DFT results

According to PBEsol + Boltzmann transport with a constant mean free path, theta-copper dialuminide (r2SCAN structure) (remark: the same calculation in r2SCAN missed its lab check; a component's sign depends on the scattering that is assumed) has an ordinary Hall effect (OHE) coefficient in a weak a-axis magnetic field at 295 K (negative for electrons) of 0.908 ×10⁻¹⁰ m³/C, a R$_H$ (ordinary, B → 0, B ∥ c, T = 295 K, negative if electron-like) of 0.009 ×10⁻¹⁰ m³/C and a direction-averaged ordinary low-field Hall coefficient R$_H$ at 295 K (negative for electrons) of 0.608 ×10⁻¹⁰ m³/C.
At the r2SCAN + SOC + Boltzmann transport with a constant relaxation time level, YGe$_3$ (space group Cmcm) (r2SCAN structure, axes c < a < b) (remark: the same calculation in r2SCAN missed its lab check on Hall coefficients for a constant mean free path; so anisotropic that a polycrystal's value can lie far from the mean) shows an ordinary Hall effect (OHE) coefficient in a weak a-axis magnetic field at 295 K (negative for electrons) of -1.83 ×10⁻¹⁰ m³/C, an ordinary R$_H$ (B ∥ b, B → 0, 295 K) of 0.299 ×10⁻¹⁰ m³/C, a R$_H$ (ordinary, B → 0, B ∥ c, T = 295 K, negative if electron-like) of 1.76 ×10⁻¹⁰ m³/C and a direction-averaged ordinary low-field Hall coefficient R$_H$ at 295 K (negative for electrons) of 0.079 ×10⁻¹⁰ m³/C.
According to LAK + Boltzmann transport with a constant relaxation time, CoReB (space group Pnma) (r2SCAN structure, axes b < a < c) (remark: the same calculation in r2SCAN missed its lab check on Hall coefficients for a constant mean free path; a component's sign depends on the scattering that is assumed; so anisotropic that a polycrystal's value can lie far from the mean) has an ordinary Hall effect (OHE) coefficient in a weak a-axis magnetic field at 295 K (negative for electrons) of 0.388 ×10⁻¹⁰ m³/C, an ordinary R$_H$ (B ∥ b, B → 0, 295 K) of -2.49 ×10⁻¹⁰ m³/C, a R$_H$ (ordinary, B → 0, B ∥ c, T = 295 K, negative if electron-like) of 2.82 ×10⁻¹⁰ m³/C and a direction-averaged ordinary low-field Hall coefficient R$_H$ at 295 K (negative for electrons) of 0.239 ×10⁻¹⁰ m³/C.
At the r2SCAN + SOC + Boltzmann transport with a constant relaxation time level, PdLaAs (space group P6$_3$/mmc) (r2SCAN structure) (remark: the same calculation in r2SCAN missed its lab check on Hall coefficients for a constant mean free path; the mean Hall coefficient's sign depends on the scattering that is assumed; so anisotropic that a polycrystal's value can lie far from the mean) shows an ordinary Hall effect (OHE) coefficient in a weak a-axis magnetic field at 295 K (negative for electrons) of 174 ×10⁻¹⁰ m³/C, a R$_H$ (ordinary, B → 0, B ∥ c, T = 295 K, negative if electron-like) of 164 ×10⁻¹⁰ m³/C and a direction-averaged ordinary low-field Hall coefficient R$_H$ at 295 K (negative for electrons) of 171 ×10⁻¹⁰ m³/C.